Simulation summary

| crystal | system | theory | remark | C_Q(¹⁷O) [MHz] |
|---|---|---|---|---|
| non-crystalline In–Ga–Zn oxide with [In]:[Ga]:[Zn] = 1:1:2 | O atom (bonded to 1 In and 3 Zn; to 1 In, 1 Ga and 2 Zn without the defect; 2.70 Å from the defect) at an O vacancy holding one H (charge +1; as H on metal; the missing O was bonded to 1 In, 1 Ga and 2 Zn; nearest metals Zn at 1.9 Å, Ga at 1.9 Å, In at 2.2 Å, Zn at 2.4 Å and In at 3.4 Å) | LAK on r²SCAN geometries | such values missed their lab check; a learned potential made the glass | 1.89 |